Computed values

hexagonal TaTi₂C (#194) by r²SCAN -> average volume per atom 14.3 Å^3/atom
orthorhombic NbTiAg₂S₄ (#59) by r2SCAN+rVV10 -> average volume per atom 18.9 Å^3/atom